Simulation summary

crystal, system, theory, remark, ΔH_rxn(298 K) [eV]
reaction 2 Ni(CH2CHCH2)Cp(g) + SiCl4(g) + 8/5 H2(g) → Ni2Si(s) + 16/5 CpH(g) + 4 HCl(g), -, ωB97M(2) with measured sublimation enthalpies and rev-vdW-DF2's formation energy of the solid, the same calculation in ωB97M-V missed its lab check, 3.52
reaction MoO2I2(g) + 3 BH3(g) → Mo(s) + BHI2(g) + 2 BH2OH(g) + H2(g), -, ωB97M-V with measured sublimation enthalpies, this method missed its lab check, -5.07
the reaction 7 AlH3(N(CH3)3)(g) + Ti(CH3)Cl3(g) → Al3Ti(s) + AlH2(CH3)(g) + 3 AlH2Cl(g) + 7 N(CH3)3(g) + 13/2 H2(g), -, ωB97M(2) with measured sublimation enthalpies and rev-vdW-DF2's formation energy of the solid, the same calculation in ωB97M-V missed its lab check, 2.53
reaction 5 Ta((CH3)3CN)(N(CH3)2)3(g) + 29/2 Si2Cl6(g) → Ta5Si3(s) + 5 CH3C(CH2)CH3(g) + 10 CH3NCH2(g) + 26 SiCl2(g) + 10 HCN(g) + 35 HCl(g), -, ωB97M(2) with measured sublimation enthalpies and rev-vdW-DF2's formation energy of the solid, the same calculation in ωB97M-V missed its lab check, 96.67
reaction Co(CH2CHCH2)(CO)3(g) + 2 SiHCl3(g) + 1/2 H2(g) → CoSi(s) + SiCl4(g) + 3/2 C2H4(g) + 3 CO(g) + 2 HCl(g), -, ωB97M(2) with measured sublimation enthalpies and rev-vdW-DF2's formation energy of the solid, the same calculation in ωB97M-V missed its lab check, 4.23
Rh(CH₂CHCH₂)₃(g) + 3/2 CH₃CH(CH₃)OH(g) → Rh(s) + 3/2 CH₃C(CH₃)O(g) + 3 CH₃CHCH₂(g), -, CCSD(T) with measured sublimation enthalpies, -, -1.03
reaction Ir(EtCp)(cod)(g) + AlH(CH3)2(g) → IrAl(s) + 17/7 cyclo[C(CCH2)CHCHCHCH](g) + 47/7 H2(g), "cod: 1,5-cyclooctadiene", ωB97M-V with measured sublimation enthalpies and rev-vdW-DF2's formation energy of the solid, this method missed its lab check, 5.83
reaction Ru(dmbd)(CO)3(g) + 3 [Al(N(CH3)2)3]2(g) → RuAl6(s) + dmbd(g) + 9 HN(CH3)2(g) + 9 CH3NCH2(g) + 3 CO(g), "dmbd: 2,3-dimethylbutadiene", ωB97M(2) with measured sublimation enthalpies and rev-vdW-DF2's formation energy of the solid, the same calculation in ωB97M-V missed its lab check, 21.90
reaction WOF4(g) + 5 SiH3N(CH3)2(g) → WSi2(s) + 5 CH3NCH2(g) + 2 SiF2(g) + SiO(g) + 10 H2(g), -, ωB97M-V with measured sublimation enthalpies and rev-vdW-DF2's formation energy of the solid, this method missed its lab check, 5.95
reaction Rh(C2H4)2Cp(g) + 3/2 Al(CH3)2Cl(g) → RhAl(s) + 1/2 AlCl3(g) + CpH(g) + 2 C2H4(g) + 3/2 C2H2(g) + 5/2 H2(g), -, ωB97M-V with measured sublimation enthalpies and rev-vdW-DF2's formation energy of the solid, this method missed its lab check, 2.38
reaction Ni(Me-amd)2(g) + 2/3 Si3H8(g) → NiSi2(s) + 2 HMe-amd(g) + 5/3 H2(g), "HMe-amd: N,N'-dimethylacetamidine, Me-amd: N,N'-dimethylacetamidinate", ωB97M-V with measured sublimation enthalpies and rev-vdW-DF2's formation energy of the solid, this method missed its lab check, -3.12
reaction 1/2 [Cu(iPr-amd)]2(g) + 3 Al(CH3)3(g) → CuAl2(s) + Al(iPr-amd)(CH3)2(g) + 7/4 C2H4(g) + 7/2 CH4(g), "iPr-amd: N,N'-diisopropylacetamidinate", ωB97M(2) with measured sublimation enthalpies and rev-vdW-DF2's formation energy of the solid, the same calculation in ωB97M-V missed its lab check, -2.40
reaction RuOF4(g) + 3 HCOOH(g) → Ru(s) + 3 CO2(g) + H2O(g) + 4 HF(g), -, ωB97M-V with measured sublimation enthalpies, this method missed its lab check, -6.81
reaction 5 Al(C2H5)3(g) + TiBr4(g) → TiAl(s) + 4 Al(C2H5)2Br(g) + 7/2 C2H4(g) + 7/2 C2H6(g), -, CCSD(T) with measured sublimation enthalpies and rev-vdW-DF2's formation energy of the solid, -, -1.14
reaction MoH2Cp2(g) + 3 SiH2I2(g) → MoSi2(s) + SiI2(g) + 5 C2H2(g) + 4 H2(g) + 4 I(g), -, ωB97M-V with measured sublimation enthalpies and rev-vdW-DF2's formation energy of the solid, this method missed its lab check, 15.56
reaction Co(Me-amd)2(g) + 6 SiH2Cl2(g) → CoSi2(s) + 2 CH3NC(CH3)NCH2(g) + 4 SiHCl3(g) + 5 H2(g), "Me-amd: N,N'-dimethylacetamidinate", ωB97M-V with measured sublimation enthalpies and rev-vdW-DF2's formation energy of the solid, this method missed its lab check, -0.37
reaction Ru(tmm)(CO)3(g) + 2 SiH3Cl(g) → RuSi(s) + SiCl2(g) + 2 C2H4(g) + 3 CO(g) + 2 H2(g), tmm: trimethylenemethane, ωB97M(2) with measured sublimation enthalpies and rev-vdW-DF2's formation energy of the solid, the same calculation in ωB97M-V missed its lab check, 2.20
reaction 1/2 [IrCl3]2(g) + 5/4 SiH3Cl(g) → IrSi(s) + 1/4 SiHCl3(g) + 7/2 HCl(g), -, ωB97M-V with measured sublimation enthalpies and rev-vdW-DF2's formation energy of the solid, this method missed its lab check, -3.63
reaction 1/2 [IrCl3]2(g) + 3/2 SiH4(g) → Ir(s) + 3/2 SiCl2(g) + 3 H2(g), -, ωB97M(2) with measured sublimation enthalpies, the same calculation in ωB97M-V missed its lab check, -1.97
reaction Al(C2H5)3(g) + Co(CO)3(NO)(g) → CoAl(s) + 3 C2H4(g) + 3 CO(g) + 3/2 H2(g) + NO(g), -, ωB97M-V with measured sublimation enthalpies and rev-vdW-DF2's formation energy of the solid, this method missed its lab check, 1.83
Ru₂Si₃ deposition via 2 RuH₂(PF₃)₄(g) + 6 SiH₃Cl(g) → Ru₂Si₃(s) + 8 PF₃(g) + 3 SiCl₂(g) + 11 H₂(g), -, ωB97M-V with measured sublimation enthalpies and rev-vdW-DF2's formation energy of the solid, this method missed its lab check, 4.49
reaction Ti(CH3)Cl3(g) + 7/4 Si2H6(g) → TiSi2(s) + 3/2 SiCl2(g) + 19/4 H2(g) + CH4(g), -, ωB97M-V with measured sublimation enthalpies and rev-vdW-DF2's formation energy of the solid, this method missed its lab check, -0.45